r2SCAN with a full core hole predicts that an O atom (neighbours Ga at 1.80 Å (which has 4 O), Zn at 1.90 Å (4 O), Zn at 2.01 Å (4 O); 1.72 Å from the defect) at an O vacancy (charge +2; the missing O was bonded to 1 In, 1 Ga and 1 Zn; nearest metals Zn at 1.7 Å, In at 2.3 Å, Ga at 2.3 Å, Ga at 3.3 Å and Zn at 3.5 Å) in InGaZnO$_{4}$ in a low-density amorphous state at 4.75 g/cm³ (remark: such values missed their lab check; a learned potential made the glass) has a shift in the O K-edge absorption threshold with respect to the same atom without the defect of -0.22 eV and a shift in the center of gravity of the O K-edge absorption relative to the same atom without the defect of -0.27 eV.